DFT results

- MgCd7Ga (Fmm2): WC (remark: doubtful: it includes the strain energy of another functional's geometry) mixing energy relative to MgCd8 and MgGa8 in the I4/mmm structure 11.26 meV atom⁻¹